First-principles data

| formula | method | theoretical bandgap of ZrSeS [eV] |
|---|---|---|
| ZrSeS/GeBi2Te4 heterobilayer | HSE06 with r²SCAN's spin-orbit shift | 1.38 |